According to vdW-DF2, monoclinic lead chloride (P21/m) (+1.5% equibiaxial strain in (100)) (remark: without LO-TO splitting) has a highest zone-center phonon frequency of 182 cm⁻¹. According to HSE06 hybrid DFT, K2HgSiSSe3 (Cm) has a density of 4.157 g/cm³, a mean distance to the nearest neighbour of 2.518 Å, a lattice constant a of 7.948 Å, a lattice constant b of 8.200 Å, a lattice constant c of 7.355 Å and a β of the conventional cell of 106.3 °. According to r2SCAN meta-GGA, Ba2SiGeO6 (P21) has a shear modulus (Hill average) of 31.40 GPa, a Young's modulus (Hill average) of 79.53 GPa, a Poisson's ratio (Hill average) of 0.267, a longitudinal speed of sound in a polycrystal of 4.581 km/s and a transverse speed of sound in a polycrystal of 2.585 km/s. At the PBEsol+DMFT level, orthorhombic MoScB2 (Amm2) shows a largest lasting moment of a d shell in the paramagnet of 0.111 μB, a largest instantaneous moment of a d shell of 1.743 μB and a mass enhancement of the quasiparticles of 1.086. According to HISS+SOC, ZnSiPSb (Cc) (+1.5% biaxial strain in the (001) plane, other dimensions held) has a calculated band gap of 1.59 eV. According to MN15-L, tetragonal AgPtCaGe2 (I-4m2) has a calculated band gap of 0.00 eV. According to HSE06 hybrid DFT, rhombohedral NiCoHfSi3 (R3m) has a calculated band gap of 0.00 eV. At the GGA-PBEsol level, tetragonal ZnRhSc2 (P4/mmm) shows a bulk modulus of 110 GPa.